Computed values

Formula & Symmetry & Functional & Remark & Volume [Å³ per atom] \\
\hline
Mn₂CoNi₃Au₂N & Fmm2, no. 42 & SevenNet-l3i5 (machine-learned potential) & doubtful: it relaxed to a cell whose proportions differ from the given one's by over 8% & 13 \\